First-principles data

Within DFT (r2SCAN), Y8IrSi15 (yttrium iridium silicide) (P-6m2) is found to have an average DOS within approximately ±0.4 eV of the Fermi level of 0.384 states/eV per atom.
WNi6Ga intermetallic (P4/mmm) was studied in DFT (r2SCAN), where its average DOS within approximately ±0.4 eV of the Fermi level equals 0.707 states/eV per atom.